| Compound | Space group | System | Functional | Result |
|---|---|---|---|---|
| monoclinic KCuPuBr$_6$ | C2/c | - | r2SCAN+U+rVV10 | magnitude of the Cu spin magnetic moment with spin-orbit coupling 0.09 μ_B; magnitude of the Pu spin magnetic moment with spin-orbit coupling 3.94 μ_B; total spin magnetic moment with spin-orbit coupling 3.86 μB per formula unit |
| Ba2HoReO6 | Fm-3m | - | DFT (r2SCAN) | shear modulus μ 70.1 GPa; Young's modulus E 183 GPa; negative ratio of transverse to axial strain 0.31; calculated density 8.21 g/cm³; bulk modulus (K) 158 GPa; universal anisotropy index A^U 0.08 |
| tetragonal Co$_4$Ir | I4/m | - | DFT (r2SCAN) | d(log moment)/d(log volume) 0.40; bulk modulus (K) 221 GPa |
| Cs3Sc2PuTe6 | C2/m | - | r2SCAN+rVV10 shifted to the HSE06 gap | index of refraction at 589 nm almost perpendicular to the ab-plane 2.62; real part of the refractive index at 589 nm with the electric field 30° off the a axis 2.79; principal refractive index at 589 nm (30° from b) 2.94 |
| tetragonal Li$_2$Pd$_2$Cd$_2$InSn | P$\bar{4}$m2 | 119Sn Mössbauer resonance | DFT (r2SCAN) | isomer shift (IS) at the Sn site relative to CaSnO$_3$ or SnO$_2$ 1.80 mm/s; quadrupolar splitting for Sn -0.11 mm/s |
| rhombohedral Gd2Fe17 | R-3m | - | DFT (r2SCAN) | elastic modulus c$_{11}$ 227 GPa; elastic modulus c$_{12}$ 86.1 GPa; elastic modulus c$_{13}$ 88.4 GPa; elastic modulus c$_{33}$ 236 GPa; elastic modulus c$_{44}$ 76.8 GPa; elastic modulus c$_{14}$ -4.2 GPa |
| MgNiPd2 | P4/mmm | - | DFT (r2SCAN) | unscreened free-carrier plasma energy ħω_p 3.30 eV; lowest of the three principal unscreened plasma energies 3.22 eV; −Re(ε)/Im(ε) at a wavelength of 633 nm 0.67; solar absorptance at zero transmittance 33 %; visible light transmittance of a 10 nm film 28 %; hyperbolic bandwidth 0.00 eV |
| orthorhombic SrZnIn | Pnma | - | DFT (r2SCAN) | CIE 1976 lightness 82; CIE 1976 a* coordinate -2; color parameter b* 8; C*$_{ab}$ 8 |
| tetragonal Mg$_2$Rh$_4$GaGe | P4/mmm | - | DFT (r2SCAN) | formation energy per atom -0.7 eV per atom |
| monoclinic Bi$_3$ScTi$_3$O$_{12}$ | Pc | - | r2SCAN shifted to the HSE06 gap + SOC | n at 589 nm along the indicatrix axis 34° from the crystallographic c axis 2.41; real part of the refractive index at 589 nm with the electric field 26° off the a axis 2.44; real part of the refractive index for E ∥ b at 589 nm 2.47 |
| rhombohedral Mn(OH)F | R3m | - | hybrid DFT (HSE06) | calculated bandgap 4.0 eV |
| Ba3SrBi2O9 | P-3m1 | - | r2SCAN + SOC | VB spin splitting 0.00 meV; spin-splitting coefficient α$_{VB}$ 0.00 eV Å; conduction band spin-splitting energy 0.00 meV; conduction band spin splitting parameter α$_c$ 0.00 eV Å |
| krauskopfite (BaSi$_2$O$_4$(OH)$_2$·2H$_2$O) | - | - | DFT (r2SCAN) | elastic modulus c$_{44}$ 23.8 GPa; elastic modulus c$_{55}$ 27.9 GPa; elastic modulus c$_{66}$ 29.2 GPa; elastic modulus c$_{15}$ -0.9 GPa; elastic modulus c$_{25}$ 6.8 GPa; elastic modulus c$_{35}$ -2.3 GPa |
| tetragonal SrZrPt | P4/nmm | - | DFT (r2SCAN) | Im ε$_{inter}$ at ħω = 3 eV 8.7; Im ε$_{inter}$ at ħω = 5 eV 7.0 |
| Rb3Mg2US6 | C2/m, monoclinic | - | r2SCAN+rVV10 | volume per atom 25 Å³/atom |
| hexagonal PrPdCd | P$\bar{6}$2m | - | DFT (r2SCAN) | Im ε$_{inter}$ at ħω = 3 eV 12; Im ε$_{inter}$ at ħω = 5 eV 6.4 |